Calculated properties

HfCl4 on O-precovered Mo(110) (half monolayer, threefold hollows, 2×1 periodicity), coverage 0.89 per nm², intact
functional: r2SCAN+rVV10
remark: at best metastable, as a reacted form is lower in r2SCAN+rVV10
shortest bond from adsorbate Cl to surface Mo: 2.60 angstrom
shortest bond from adsorbate Hf to surface O: 2.16 angstrom
largest Δr(Hf–Cl) upon adsorption: 0.270 angstrom